Calculated properties

Formula & Space group & System & Functional & Remark & Result \\
\hline
HfRh4Zn2Al & P4/mmm & Pt substituting for Rh, 1 in 16 & HSE06 & - & ΔE$_{sub}$ -0.1 eV \\
La$_5$In$_2$As & I4/mcm & point defect Ge$_{\mathrm{As}}$, 1-in-4 replacement & HSE06 & - & ΔE$_{sub}$ 1.0 eV \\
Pt$_5$Ni$_4$(001) slab & C2/m & 7.6 Å thick layer & PBEsol & - & specific surface energy 2.3 J m-2 \\
AgTlI$_2$ & I4/mcm & neutral point defect Li$_{\mathrm{i}}$, 32 atoms per supercell, pure elements as reference & HSE06 & doubtful: it includes the strain energy of another functional's geometry & ΔE$_f$ 0.0 eV \\
FePd$_2$O$_6$ & - & neutral point defect V$_{\mathrm{Fe}}$ in a sheet, calculated in a cell of 36 atoms & PBEsol+DMFT & - & largest long-lived d-shell local moment in the paramagnetic state 3.005 μ_B; instantaneous d-shell moment (maximum over sites) 3.241 μ_B \\
CuBiO2 & C2/m & (010) surface, 7.2 Å film & HISS & - & ionization potential (IP) 5.8 eV \\
MnPtSe3S & Pm & - & HSE06 & doubtful: it includes the strain energy of another functional's geometry & alloy formation enthalpy from the P2/m parent compounds MnPtSe$_4$ and MnPtS$_4$ 8.940 meV per atom \\
Pd$_7$Ge & Fm$\bar{3}$m & - & r2SCAN & - & lattice constant a 7.809 angstrom \\
YNiGe & Pnma & neutral point defect B$_{\mathrm{i}}$, 24 atoms per supercell, pure elements as reference & r²SCAN+rVV10 & - & ΔE$_f$ 1.1 eV \\
Ba$_2$TaS$_2$Se$_2$ & I4/mmm & - & PET-MAD-S 1.6 (machine-learned potential) & - & lowest Γ-point phonon frequency excluding acoustic modes (imaginary reported as negative) 61.16 cm^-1 \\
NbVMo6 & P4/mmm & Ti substituting for Mo (site 2 of 3), 1 in 24 & vdW-DF-cx & doubtful: it includes the strain energy of another functional's geometry & ΔE$_{sub}$ -0.3 eV \\
RuNiAl$_{12}$ & Amm2 & neutral point defect V$_{\mathrm{Al}}$ (next to 9 Al and 2 Ni), calculated in a cell of 28 atoms & PBEsol & - & N(E) within ~0.4 eV of E$_F$ 0.334 states/eV per atom \\
Mo$_4$Cr$_5$(110) slab & I4/mmm & 18.9 Å thick layer & SevenNet-0 (machine-learned potential) & - & specific surface energy 2.7 J m-2 \\
Hf$_2$ZrIrAu$_2$Al$_3$ & Amm2 & point defect Na$_{\mathrm{Zr}}$, 1-in-4 replacement & PBEsol & - & ΔE$_{sub}$ 2.3 eV \\
inverse perovskite Ti$_3$InN & - & point defect Sn$_{\mathrm{Ti}}$, dopant: Sn, 4.17% & r2SCAN & doubtful: the moment doesn't fit the electron count, so bands are partly filled on this k-mesh & net μ$_{spin}$ per cell 9.262 μ_B; largest local spin magnetic moment μ$_{spin}$ 0.559 μ_B \\
TiNbV & P4/nmm & neutral V vacancy, 24-atom cell, from the pure elements & r²SCAN+D3(BJ)-ATM & - & ΔE$_f$ 2.5 eV \\
Co$_3$Pt$_2$Al(101) slab & P4/mmm & 10.4 Å thick layer & HSE06 & - & N(E) within ~0.2 eV of E$_F$ 0.309 states/eV per atom; spin polarization around the Fermi energy -2.11 %; largest local spin magnetic moment μ$_{spin}$ 2.493 μ_B \\
LaGaAl3 & I4mm & (100) surface, 10.6 Å film & BEEF-vdW & doubtful: it includes the strain energy of another functional's geometry & specific surface energy 1.0 J m-2 \\
BaNi2Si & R-3m & - & r2SCAN & - & lattice constant a 4.035 angstrom; c-axis lattice parameter 16.73 angstrom; density 5.973 g/cm^3; mean NN distance 2.548 angstrom; shortest interatomic contact 2.355 angstrom \\
NbRhCuIn(110) slab & F$\bar{4}$3m & 4.4 Å thick layer & r²SCAN+rVV10 & - & E$_{vac}$ − E$_F$ 4.4 eV \\
La$_2$Ni$_2$AsP & P$\bar{6}$m2 & - & PBEsol & - & lattice constant a 4.052 angstrom; c-axis lattice parameter 8.107 angstrom \\
Rb$_2$PdF$_3$Cl & Amm2 & - & HISS & - & theoretical energy gap 4.8 eV \\
In$_7$As$_2$Sb$_5$ & P1 & point defect Cd$_{\mathrm{In}}$ (site 1 of 7), 1-in-14 replacement & r2SCAN & - & ΔE$_{sub}$ 0.7 eV \\
CaLaS$_2$(110) slab & P4/mmm & 14.3 Å thick layer & optB88-vdW & - & N(E) within ~0.2 eV of E$_F$ 0.335 states/eV per atom \\
Co$_6$BSiGe & P$\bar{6}$ & - & PBEsol+DMFT & - & largest long-lived d-shell local moment in the paramagnetic state 0.433 μ_B; instantaneous d-shell moment (maximum over sites) 1.458 μ_B; quasiparticle mass enhancement factor m*/m$_b$ 1.731 \\
Y2FePt3Ge4 & P-4m2 & - & PBEsol+DMFT & - & largest long-lived d-shell local moment in the paramagnetic state 0.750 μ_B; instantaneous d-shell moment (maximum over sites) 1.918 μ_B \\
Mg3CrN4 & Pmn21 & O substituting for N (site 2 of 3), 1 in 16 & GW (G0W0 from r²SCAN) & - & theoretical electronic gap between occupied and empty levels 1.471 eV \\
Hf5Te4 & I4/m & Pt substituting for Hf (12-fold site), 4% Pt & r2SCAN & - & lattice constant a 10.72 angstrom; c-axis lattice parameter 3.769 angstrom; doped-site bond distance d$_{avg}$, averaged over the 12 nearest neighbours 3.075 angstrom; change in average atomic volume -0.635 % \\
MnCr$_2$Se$_4$ & Fd$\bar{3}$m & neutral point defect Cr$_{\mathrm{Mn}}$, calculated in a cell of 28 atoms & MS0 & - & net μ$_{spin}$ per cell 43 μ_B; largest local spin magnetic moment μ$_{spin}$ 4.376 μ_B \\
Sn$_2$Pt$_2$S$_5$Se$_3$ & Pm & point defect P$_{\mathrm{S}}$ (site 2 of 5), 1-in-10 replacement & MACE-MPA-0+D3(BJ) (machine-learned potential) & - & ΔE$_{sub}$ 1.2 eV \\
RbEuS$_2$ & R$\bar{3}$m & point defect As$_{\mathrm{S}}$, 1-in-14 replacement & r2SCAN & - & ΔE$_{sub}$ 2.6 eV \\
silicon phosphide & P$\bar{3}$m1 & point defect In$_{\mathrm{Si}}$, 1-in-18 replacement & rev-vdW-DF2 & - & theoretical electronic gap between occupied and empty levels 0.000 eV \\